Simulation summary

## Al$_3$GaN$_4$ (P-43m, cubic)
rSCAN results
remark: doubtful: it includes the strain energy of another functional's geometry
energy of mixing from GaN and AlN in the F-43m structure: 0.181 meV/atom